{"compound": "Si-I", "system": "interstitial vanadium, charge +1, spin 2, about D2d symmetry, nucleus: Si with 4 Si at 2.35 to 2.36 Å, 4.52 Å from the atom with the most spin, mean of 8 alike", "method": "HSE", "remark": "the ground state is unsure", "Voronoi spin population of the atom [electrons]": 0.006, "PAW-sphere s spin population of the atom [electrons]": 0.002, "p contribution to the site's PAW-sphere spin magnetisation [electrons]": -0.001, "d-projected spin magnetization within the atom's PAW sphere [electrons]": 0.001}